DFT results

GdTl3(100) surface (#221), GdTl termination above 2 Tl / r2SCAN meta-GGA / E_vac − EF 3.42 eV
Ta3Mo5(011) surface (#71), Ta termination above Mo and Ta / r2SCAN meta-GGA / E_vac − EF 4.22 eV
BaPtP (P213), (111) surface, ending in half a plane of Ba over Pt / r2SCAN meta-GGA / E_vac − EF 3.12 eV
MnNi4(110) surface (#87), half a layer of Ni termination above Mn / r2SCAN meta-GGA / E_vac − EF 4.06 eV
PdAuZn2(001) surface (#123), Au termination above Zn / r2SCAN meta-GGA / E_vac − EF 4.99 eV
TiFePt2 (I4/mmm), (101) surface, ending in Ti over Pt / r2SCAN meta-GGA / E_vac − EF 3.52 eV
CrNi2Ir(101) surface (#119), half a layer of Ni termination above Cr / r2SCAN meta-GGA / E_vac − EF 4.38 eV
Mn3FeSi4(11-20) surface (#146), half a layer of Si termination above MnSi / r2SCAN meta-GGA / E_vac − EF 4.42 eV
La4RuAu3(001) surface (#6), Au termination above La / r2SCAN meta-GGA / E_vac − EF 3.58 eV
TiAu(100) surface (#123), Au termination above Ti / r2SCAN meta-GGA / E_vac − EF 4.98 eV
MgHf2Zn3 (P4/mmm), (100) surface, ending in MgHf2 over 3 Zn / r2SCAN meta-GGA / E_vac − EF 3.56 eV
BaAu2P4(012) surface (#70), Au termination above P / r2SCAN meta-GGA / E_vac − EF 4.55 eV
La3Nb8O24 (C2/m), (20-1) surface, ending in 2 O over Nb2O4 / r2SCAN meta-GGA / E_vac − EF 5.22 eV
IrPt3Si4(001) surface (#6), Si termination above Ir / r2SCAN meta-GGA / E_vac − EF 4.64 eV
FePd5(010) surface (#65), 2 Pd termination above FePd / r2SCAN meta-GGA / E_vac − EF 4.80 eV
Mn2VGe(111) surface (#225), half a layer of Mn termination above Ge / r2SCAN meta-GGA / E_vac − EF 3.87 eV
YZr3Ir2(011) surface (#26), ZrIr termination above Y / r2SCAN meta-GGA / E_vac − EF 3.56 eV
BaPdAuIn2(100) surface (#129), BaPdAuIn2 termination above BaPdAuIn2 / r2SCAN meta-GGA / E_vac − EF 3.50 eV
Y6PtS5 (C2/m), (010) surface, ending in Y2S2 over Y2PtS / r2SCAN meta-GGA / E_vac − EF 2.61 eV
Ho3Mn3Ga2Si(0001) surface (#189), Mn3Ga2 termination above Ho3Si / r2SCAN meta-GGA / E_vac − EF 4.03 eV
Sc6Mg2N(110) surface (#225), 2 Sc termination above Sc2Mg2N / r2SCAN meta-GGA / E_vac − EF 3.46 eV
Sr2Cu3O4Cl2 (I4/mmm), (112) surface, ending in Sr over CuO2Cl2 / r2SCAN meta-GGA / E_vac − EF 3.38 eV
La2Cu3Ga(001) surface (#69), half a layer of CuGa termination above 2 Cu / r2SCAN meta-GGA / E_vac − EF 3.95 eV
CeCuAl(0001) surface (#189), Ce3Cu termination above Cu2Al3 / r2SCAN meta-GGA / E_vac − EF 3.04 eV
WCoP2(0001) surface (#194), P termination above W / r2SCAN meta-GGA / E_vac − EF 5.78 eV
ZrGa2-type TiAl2(010) surface, Al termination above Ti / r2SCAN meta-GGA / E_vac − EF 4.32 eV
CaNiAs(10-10) surface (#187), Ni termination above As / r2SCAN meta-GGA / E_vac − EF 4.42 eV
Zr2FeNiIr2Al2(001) surface (#115), half a layer of NiIr termination above ZrAl / r2SCAN meta-GGA / E_vac − EF 4.20 eV
PuPd(001) surface (#62), PuPd termination above PuPd / r2SCAN meta-GGA / E_vac − EF 2.97 eV
Zr5C3As2 (R-3m), (0001) surface, ending in Zr over C / r2SCAN meta-GGA / E_vac − EF 4.42 eV
TbCu4Ag (F-43m), (100) surface, ending in half a plane of Cu over Tb / r2SCAN meta-GGA / E_vac − EF 3.62 eV
Nb4Co4Si7(110) surface (#139), half a layer of Si termination above Si / r2SCAN meta-GGA / E_vac − EF 4.92 eV